Simulation summary

At the rev-vdW-DF2 with HSE06 band edges level, Bi_Ge in zinc blende GeSi (each chemical potential set to the energy per atom of the pure element) (remark: not checked against measurements) shows a defect formation energy with E_F halfway between the VBM and CBM of 1.64 eV and a defect charge state q (E_F at midgap) of 1 e.